## gaseous Sn(Me-amd)2, name: bis(N,N'-dimethylacetamidinato)tin
r²SCAN-D4//ωB97X-D3(BJ) results
remark: not checked against measurements
IP_vert: 6.70 eV
adiabatic ionisation potential (AIP): 6.51 eV

## gaseous SnCl3(NCO), name: trichloro(isocyanato)tin
CCSD(T)//ωB97X-D3(BJ) results
remark: not checked against measurements
IP_vert: 11.54 eV
adiabatic ionisation potential (AIP): 10.90 eV
EA_v: 1.14 eV
adiabatic electron affinity EA_ad: 2.44 eV
anion vertical detachment energy: 3.82 eV

## gaseous GaCl2(NEtMe), name: dichloro(ethylmethylamido)gallium
CCSD(T)//ωB97X-D3(BJ) results
IP_vert: 8.83 eV

## gaseous BBr3(NHMe2), name: tribromo(dimethylamine)boron
B2GP-PLYP-D3(BJ)//ωB97X-D3(BJ) results
remark: not checked against measurements
IP_vert: 9.33 eV
adiabatic ionisation potential (AIP): 8.90 eV
AEA to a weakly bound anionic complex of fragments: 0.45 eV
VDE of the anionic complex of weakly interacting fragments: 3.03 eV

## gaseous Se(NH2)(NHtBu), name: amido(tert-butylamido)selenium
PBE0-D3(BJ)//ωB97X-D3(BJ) results
remark: not checked against measurements
IP_vert: 8.32 eV

## gaseous GaMe2(hmds), name: (bis(trimethylsilyl)amido)dimethylgallium
PBE0-D3(BJ)//ωB97X-D3(BJ) results
IP_vert: 7.95 eV

## gaseous La(OH)(OiPr)2, name: hydroxodiisopropoxolanthanum
PBE0-D3(BJ)//ωB97X-D3(BJ) results
remark: not checked against measurements; an electronic state is unsure
IP_vert: 8.55 eV

## gaseous LaCl3(PMe3), name: trichloro(trimethylphosphine)lanthanum
r²SCAN-D4//ωB97X-D3(BJ) results
remark: not checked against measurements
IP_vert: 9.13 eV
adiabatic ionisation potential (AIP): 7.97 eV
EA_v: 0.28 eV
adiabatic electron affinity EA_ad: 0.78 eV
anion vertical detachment energy: 1.22 eV

## gaseous VCl3(NHMe), name: trichloro(methylamido)vanadium
CCSD(T)//ωB97X-D3(BJ) results
remark: not checked against measurements; a large triples correction
IP_vert: 8.37 eV
EA_v: 2.24 eV
adiabatic electron affinity EA_ad: 2.77 eV

## gaseous CrO2(OEt)2, name: diethoxodioxochromium
r²SCAN-D4//ωB97X-D3(BJ) results
remark: not checked against measurements; the double hybrid and the other functionals disagree
IP_vert: 9.89 eV
EA_v: 1.21 eV
adiabatic electron affinity EA_ad: 2.15 eV
anion vertical detachment energy: 2.77 eV

## gaseous LaCp2Br, name: bromobis(cyclopentadienyl)lanthanum
ωB97M-V//ωB97X-D3(BJ) results
remark: not checked against measurements
IP_vert: 8.60 eV
adiabatic ionisation potential (AIP): 8.08 eV
EA_v: 0.48 eV
adiabatic electron affinity EA_ad: 0.62 eV
anion vertical detachment energy: 0.63 eV